DFT results

alpha-aluminum(III) oxide (space group R3̄c), complex of Hf at the Al position and Hf at the Al position, charge 0, spin 1, about Ci symmetry, nucleus: Al with 6 O at 1.83 to 1.99 Å, 2.9 Å from the atom with the most spin, mean of 2 alike by HSE (remark: the ground state is unsure) => quadrupole coupling eQVzz/h of ²⁷Al 2.28 MHz, field-gradient asymmetry η 0.33, net spin on the atom (in its Voronoi cell) 0.003 electrons, net s spin on the atom (in its PAW sphere) 0.001 electrons, net d spin on the atom (in its PAW sphere) 0.001 electrons
wurtzite AlN (space group P63mc), Si on Al's site next to Ti on Al's site, charge -1, spin 3/2, about C1 symmetry, nucleus: Al with 4 N at 1.85 to 1.91 Å, 5.24 Å from the atom with the most spin by PBEsol on HSE06 geometries => quadrupole coupling eQVzz/h of ²⁷Al -2.96 MHz, net spin on the atom (in its Voronoi cell) 0.018 electrons